Calculated properties

[r²SCAN+U+rVV10] Cs2NaWCl6 (space group Fm-3m): distance between the nearest tungsten and chlorine atoms = 2.47 Å, distance between the nearest sodium and chlorine atoms = 2.71 Å, distance between the nearest cesium and chlorine atoms = 3.67 Å
[DFT (r2SCAN)] HfPtAu (space group P4/nmm): reflectance at a wavelength of 450 nm = 49 %, reflectance at a wavelength of 550 nm = 43 %, reflectance at a wavelength of 633 nm = 38 %, reflectance at a wavelength of 650 nm = 38 %
[r²SCAN + SOC] CaMg2TeO6 (space group R3): energy separation of the spin-split valence bands = 8 meV, spin-orbit-induced spin splitting in the conduction band = 0.00 meV
[DFT (r2SCAN)] Sc4Ir2ZnGa (space group R-3m): V/N = 17.4 Å³ per atom
[DFT (r2SCAN)] BaAg2Zn (space group R-3m): interband imaginary permittivity ε″ at 0.5 eV = 53, interband imaginary permittivity ε″ at 0.75 eV = 48, interband imaginary permittivity ε″ at 1 eV = 27, interband imaginary permittivity ε″ at 1.25 eV = 18, interband imaginary permittivity ε″ at 1.5 eV = 14, interband imaginary permittivity ε″ at 2 eV = 7.1
[hybrid DFT (HSE06)] Na3Pa2PuTe6 (space group C2/m): calculated energy band gap = 0.00 eV
[DFT (r2SCAN)] MnFeAl (space group P4/nmm): plasma frequency = 3.76 eV, Fermi velocity v_F (rms) = 3.93 ×10⁵ m/s, electrical resistivity times electron MFP = 16.4 ×10⁻¹⁶ Ω m², smallest principal plasma frequency = 2.48 eV, ω_p,max = 4.26 eV, figure of merit ρλ along the optimal transport axis = 13.8 ×10⁻¹⁶ Ω m²
[DFT (r2SCAN)] Sr2GaTiS5 (space group Cmc2_1): Ti quadrupolar coupling magnitude = 37.9 MHz, frequency of the uppermost Ti NQR line = 8.09 MHz
[DFT (r2SCAN)] Ag2Au2Zn7 (space group C2/m): CIE L* = 90, a* coordinate in CIELAB color space = -1, b* value = 4, CIELAB chroma C* = 4
[DFT (r2SCAN)] TaCoRuAl (space group F-43m): shear elastic modulus = 108 GPa, elastic modulus = 280 GPa, Poisson ratio (ν) = 0.30, crystallographic density D_x = 11 g/cm3, modulus of hydrostatic compression = 228 GPa, elastic anisotropy (universal index) = 0.38
[r²SCAN+U] K2NaVF6 (space group R-3m): on-site magnetic moment m_V = 1.53 μB
[r²SCAN+rVV10] Ra3MnPaS6 (space group R-3c): modulus of the Mn atomic spin moment with SO coupling = 4.31 μB, modulus of the Pa atomic spin moment with SO coupling = 0.76 μB